Computed values

Formula, Space group, Case, Functional, Workfunction [eV]
φ-AgIn2, I4/mcm, "(101) surface, 8.9 Å film", PW91, 3.96